DFT results

MgZn3Se4 (space group P-43m) was studied in DFT-r2SCAN, where its formation energy equals -1.0 eV per atom. Within HSEsol, luzonite-type Ga₃InAs₄ is found to have a formation energy of -0.4 eV per atom.